First-principles data

Task: estimate the optB88-vdW//r2SCAN+rVV10 result for the reaction Ru(dmbd)(CO)3 → Ru(dmbd)(CO)2* + CO (Ru(dmbd)(CO)3 = tricarbonyl(2,3-dimethylbutadiene)ruthenium) on bare noncrystalline HfO$_2$ (surface cell area 1.19 nm²) (remark: r2SCAN+rVV10 missed its lab check on barriers; a lower path may exist; one patch of a glass that a learned potential made).
Answer: ΔE‡ (from the adsorbed state) 1.25 eV and transition-state level, with the zero of energy at the separated reactants -0.05 eV